When ScZn3Ag4 in Im-3m is calculated with DFT-LDA, the electronic density of states at the Fermi level N(E$_F$) is 0.508 states/eV per atom.